According to HSE, Zn_Hf defect near the interface between amorphous HfO2 and the amorphous In3GaZn2O8 beneath it (2.0 Å into the amorphous HfO2 from interface 1, at a site bonded to 8 O) (remark: one site in one model; a metastable level; includes a wider rearrangement of the stack; not converged with the cell's size; this method missed its lab check; includes rebonding) has a vertical charge transition level above the VBM of amorphous In3GaZn2O8 (charge -2 → -1) of -0.26 eV, an E_rel (q: -2 → -1, after the vertical transition) of 1.57 eV and a configuration coordinate displacement ΔQ for the -1/-2 transition of 9.1 amu^½ Å.